Ga5P2As2Sb (space group Imm2) by DFT-PBEsol => calculated direct band gap 0.430 eV